Simulation summary

- polar orthorhombic (Pca21) Hf0.5Zr0.5O2 with Sc on 12.5% of the cation sites and compensating vacancies on 3.12% of the O sites, (001) film at -2% biaxial strain, one quasi-random Hf14Zr14Sc4O62 cell, uniform polarization reversal through the tetragonal structure: GGA-PBEsol (remark: the same calculation in r2SCAN+rVV10 missed its lab check; the polar phase is strongly distorted; real films switch at far lower fields) intrinsic coercive field from the path's steepest slope (forward) 6.7 MV/cm, intrinsic coercive field from the path's steepest slope (backward) 4.9 MV/cm
- wurtzite AlN with B on 4.17% of the cation sites and Y on 4.17% of the cation sites, stress-free, one quasi-random Al44B2Y2N48 cell, uniform polarization reversal through the layered hexagonal structure: r²SCAN (remark: the same calculation in r2SCAN+rVV10 missed its lab check; real films switch at far lower fields) intrinsic coercive field from the path's steepest slope (forward) 33.2 MV/cm, intrinsic coercive field from the path's steepest slope (backward) 34.7 MV/cm
- polar orthorhombic (Pca21) ZrO2 with uncompensated vacancies on 3.12% of the O sites, (001) film at -2% biaxial strain, Zr32O62 cell, uniform polarization reversal through the tetragonal structure: r2SCAN+rVV10 (remark: this method missed its lab check; real films switch at far lower fields) intrinsic coercive field from the path's steepest slope (forward) 11.7 MV/cm, intrinsic coercive field from the path's steepest slope (backward) 11.5 MV/cm
- lanthanum-doped HfO<sub>2</sub> in the polar Pca2_1 phase, La on 6.25% of cation sites with compensating V_O on 1.56% of O sites, (111) epitaxial film, biaxial strain of 0%, alloy modelled by one Hf<sub>30</sub>La<sub>2</sub>O<sub>63</sub> SQS, spatially uniform switching via a tetragonal structure: r2SCAN+rVV10 (remark: this method missed its lab check; the tetragonal structure is distorted; real films switch at far lower fields) intrinsic coercive field from the path's steepest slope (forward) 20.4 MV/cm, intrinsic coercive field from the path's steepest slope (backward) 9.2 MV/cm
- Li and Zr co-doped wurtzite GaN (8.33% and 16.7% of cation sites, respectively), zero pressure, single Ga<sub>36</sub>Zr<sub>8</sub>Li<sub>4</sub>N<sub>48</sub> SQS realization, uniform (no nucleation or domain walls) switching through the layered hexagonal structure: r²SCAN (remark: the same calculation in r2SCAN+rVV10 missed its lab check; real films switch at far lower fields) intrinsic coercive field from the path's steepest slope (forward) 22.8 MV/cm, intrinsic coercive field from the path's steepest slope (backward) 24.7 MV/cm
- silver-doped HfO<sub>2</sub> in the polar Pca2_1 phase, Ag on 6.25% of cation sites with compensating V_O on 4.69% of O sites, no applied stress, one quasirandom Hf<sub>30</sub>Ag<sub>2</sub>O<sub>61</sub> supercell, single-domain homogeneous reversal by way of the T phase (P4_2/nmc): r²SCAN (remark: the same calculation in r2SCAN+rVV10 missed its lab check; the tetragonal structure is no minimum here, so the path may pass by others; real films switch at far lower fields) intrinsic coercive field from the path's steepest slope (forward) 10.9 MV/cm, intrinsic coercive field from the path's steepest slope (backward) 5.3 MV/cm
- polar orthorhombic (Pca21) ZrO2 with In on 6.25% of the cation sites and compensating vacancies on 1.56% of the O sites, (111) film at +2% biaxial strain, one quasi-random Zr30In2O63 cell, uniform polarization reversal with the polar and spacer layers swapping roles: r²SCAN (remark: the same calculation in r2SCAN+rVV10 missed its lab check; real films switch at far lower fields) intrinsic coercive field from the path's steepest slope (forward) 5.2 MV/cm, intrinsic coercive field from the path's steepest slope (backward) 6.0 MV/cm
- polar orthorhombic (Pca21) Hf<sub>0.5</sub>Zr<sub>0.5</sub>O<sub>2</sub>, film orientation (011), biaxial strain -3%, one Hf<sub>16</sub>Zr<sub>16</sub>O<sub>64</sub> SQS, switching path: uniform, polar ↔ spacer layer swap: r²SCAN (remark: the same calculation in r2SCAN+rVV10 missed its lab check; real films switch at far lower fields) intrinsic coercive field from the path's steepest slope (forward) 11.6 MV/cm, intrinsic coercive field from the path's steepest slope (backward) 11.6 MV/cm
- yttrium-doped Hf<sub>0.25</sub>Zr<sub>0.75</sub>O<sub>2</sub> in the polar Pca2_1 phase, Y on 6.25% of cation sites with compensating V_O on 1.56% of O sites, zero stress, single Zr<sub>23</sub>Hf<sub>7</sub>Y<sub>2</sub>O<sub>63</sub> SQS cell, homogeneous polarization switching with polar and spacer layers interchanged: GGA-PBEsol (remark: the same calculation in r2SCAN+rVV10 missed its lab check; real films switch at far lower fields) intrinsic coercive field from the path's steepest slope (forward) 8.8 MV/cm, intrinsic coercive field from the path's steepest slope (backward) 6.9 MV/cm
- wurtzite AlN with Ca on 16.7% of the cation sites and Zr on 16.7% of the cation sites, (0001) film at -1% biaxial strain, one quasi-random Al32Ca8Zr8N48 cell, uniform polarization reversal through the layered hexagonal structure: r2SCAN+rVV10 (remark: this method missed its lab check; real films switch at far lower fields) intrinsic coercive field from the path's steepest slope (forward) 30.3 MV/cm, intrinsic coercive field from the path's steepest slope (backward) 34.3 MV/cm
- cation-substituted wurtzite AlN with 25 Mg and 25 Hf atoms per 100 cation sites and the dopants filling neighboring c-plane layers one at a time, homogeneous ferroelectric switching via the layered hexagonal (h-BN-like) state, Al<sub>24</sub>Mg<sub>12</sub>Hf<sub>12</sub>N<sub>48</sub> supercell, zero external stress: r²SCAN (remark: the same calculation in r2SCAN+rVV10 missed its lab check; real films switch at far lower fields) intrinsic coercive field from the path's steepest slope (forward) 12.4 MV/cm, intrinsic coercive field from the path's steepest slope (backward) 12.4 MV/cm
- wurtzite AlN with Ca on 16.7% of the cation sites and Si on 16.7% of the cation sites, (0001) film at +3% biaxial strain, one quasi-random Al32Ca8Si8N48 cell, uniform polarization reversal through the layered hexagonal structure: r²SCAN (remark: the same calculation in r2SCAN+rVV10 missed its lab check; real films switch at far lower fields) intrinsic coercive field from the path's steepest slope (forward) 31.4 MV/cm, intrinsic coercive field from the path's steepest slope (backward) 31.7 MV/cm
- Pca2₁ HfO<sub>2</sub> with Al on 6.25% and Nb on 6.25% of the cation sites, film orientation (001), biaxial strain -2%, one Hf<sub>28</sub>Al<sub>2</sub>Nb<sub>2</sub>O<sub>64</sub> SQS, switching path: uniform, polar ↔ spacer layer swap: r²SCAN (remark: the same calculation in r2SCAN+rVV10 missed its lab check; real films switch at far lower fields) intrinsic coercive field from the path's steepest slope (forward) 17.0 MV/cm, intrinsic coercive field from the path's steepest slope (backward) 14.9 MV/cm
- anion-doped polar o-ZrO<sub>2</sub> with 3.12% of the anion sites occupied by N and 1.56% of the O sites vacant as charge compensation, (111) orientation, -2% equibiaxial strain, Zr<sub>32</sub>O<sub>61</sub>N<sub>2</sub> simulation cell, homogeneous P reversal via Pbcm, O traversing the metal-ion planes: GGA-PBEsol (remark: the same calculation in r2SCAN+rVV10 missed its lab check; real films switch at far lower fields) intrinsic coercive field from the path's steepest slope (forward) 15.2 MV/cm, intrinsic coercive field from the path's steepest slope (backward) 15.5 MV/cm
- (Mg, Zr)-codoped wurtzite AlN (25% and 25% of cation sites, respectively) with the dopants ordered into continuous columns parallel to c, homogeneous ferroelectric switching via the layered hexagonal (h-BN-like) state, Al<sub>24</sub>Mg<sub>12</sub>Zr<sub>12</sub>N<sub>48</sub> supercell, zero external stress: r²SCAN (remark: the same calculation in r2SCAN+rVV10 missed its lab check; real films switch at far lower fields) intrinsic coercive field from the path's steepest slope (forward) 12.1 MV/cm, intrinsic coercive field from the path's steepest slope (backward) 12.2 MV/cm
- yttrium-doped HfO<sub>2</sub> in the polar Pca2_1 phase, Y on 6.25% of cation sites with compensating V_O on 1.56% of O sites, film orientation (001), biaxial strain -3%, one Hf<sub>30</sub>Y<sub>2</sub>O<sub>63</sub> SQS, switching path: uniform, polar ↔ spacer layer swap: GGA-PBEsol (remark: the same calculation in r2SCAN+rVV10 missed its lab check; real films switch at far lower fields) intrinsic coercive field from the path's steepest slope (forward) 13.8 MV/cm, intrinsic coercive field from the path's steepest slope (backward) 10.5 MV/cm
- beryllium-doped Hf<sub>0.5</sub>Zr<sub>0.5</sub>O<sub>2</sub> in the polar Pca2_1 phase, Be on 3.12% of cation sites with compensating V_O on 1.56% of O sites, (001) epitaxial film, biaxial strain of 0%, alloy modelled by one Zr<sub>16</sub>Hf<sub>15</sub>BeO<sub>63</sub> SQS, spatially uniform switching via a tetragonal structure: LDA (remark: the same calculation in r2SCAN+rVV10 missed its lab check; the tetragonal structure is distorted; real films switch at far lower fields) intrinsic coercive field from the path's steepest slope (forward) 11.2 MV/cm, intrinsic coercive field from the path's steepest slope (backward) 8.9 MV/cm
- Zn and Zr co-doped wurtzite GaN (16.7% and 16.7% of cation sites, respectively), (0001) layer under equibiaxial strain of -2%, one Ga<sub>32</sub>Zn<sub>8</sub>Zr<sub>8</sub>N<sub>48</sub> special quasi-random cell, domain-wall-free polarity inversion through the h-BN-like layered structure: r²SCAN (remark: the same calculation in r2SCAN+rVV10 missed its lab check; real films switch at far lower fields) intrinsic coercive field from the path's steepest slope (forward) 36.8 MV/cm, intrinsic coercive field from the path's steepest slope (backward) 36.6 MV/cm
- wurtzite AlN with Zn on 8.33% of the cation sites and Ti on 8.33% of the cation sites, (0001) film at -2% biaxial strain, one quasi-random Al40Zn4Ti4N48 cell, uniform polarization reversal through the layered hexagonal structure: r²SCAN (remark: the same calculation in r2SCAN+rVV10 missed its lab check; real films switch at far lower fields) intrinsic coercive field from the path's steepest slope (forward) 40.7 MV/cm, intrinsic coercive field from the path's steepest slope (backward) 40.4 MV/cm
- Pca2₁ HfO<sub>2</sub> with Sc on 9.38% and V on 9.38% of the cation sites, 0 GPa, one Hf<sub>26</sub>Sc<sub>3</sub>V<sub>3</sub>O<sub>64</sub> quasirandom supercell, spatially uniform +P to −P switching, cross-plane oxygen motion through Pbcm: LDA (remark: the same calculation in r2SCAN+rVV10 missed its lab check; real films switch at far lower fields) intrinsic coercive field from the path's steepest slope (forward) 15.0 MV/cm, intrinsic coercive field from the path's steepest slope (backward) 11.0 MV/cm
- polar o-phase HfO<sub>2</sub> (Pca21, No. 29) with S at an anion-site fraction of 6.25%, Hf<sub>32</sub>O<sub>60</sub>S<sub>4</sub> cell at zero stress, coherent polarization reversal in which polar layers become spacers and vice versa: GGA-PBEsol (remark: the same calculation in r2SCAN+rVV10 missed its lab check; real films switch at far lower fields) intrinsic coercive field from the path's steepest slope (forward) 14.9 MV/cm, intrinsic coercive field from the path's steepest slope (backward) 15.1 MV/cm
- Pca2₁ ZrO<sub>2</sub> with Sc on 12.5% and W on 6.25% of the cation sites, 0 GPa, one Zr<sub>26</sub>Sc<sub>4</sub>W<sub>2</sub>O<sub>64</sub> quasirandom supercell, spatially uniform +P to −P switching, cross-plane oxygen motion through Pbcm: LDA (remark: the same calculation in r2SCAN+rVV10 missed its lab check; real films switch at far lower fields) intrinsic coercive field from the path's steepest slope (forward) 15.5 MV/cm, intrinsic coercive field from the path's steepest slope (backward) 16.7 MV/cm
- strontium-doped ZrO<sub>2</sub> in the polar Pca2_1 phase, Sr on 6.25% of cation sites with compensating V_O on 3.12% of O sites, (001) thin film, in-plane biaxial strain -2%, one Zr<sub>30</sub>Sr<sub>2</sub>O<sub>62</sub> quasirandom supercell, homogeneous ferroelectric switching along the Pbcm path in which O²⁻ penetrates the cation planes: LDA (remark: the same calculation in r2SCAN+rVV10 missed its lab check; real films switch at far lower fields) intrinsic coercive field from the path's steepest slope (forward) 19.0 MV/cm, intrinsic coercive field from the path's steepest slope (backward) 18.2 MV/cm
- Be and Sn co-doped wurtzite GaN (25% and 25% of cation sites, respectively), zero pressure, single Ga<sub>24</sub>Be<sub>12</sub>Sn<sub>12</sub>N<sub>48</sub> SQS realization, uniform (no nucleation or domain walls) switching through the layered hexagonal structure: GGA-PBEsol (remark: the same calculation in r2SCAN+rVV10 missed its lab check; real films switch at far lower fields) intrinsic coercive field from the path's steepest slope (forward) 30.1 MV/cm, intrinsic coercive field from the path's steepest slope (backward) 29.3 MV/cm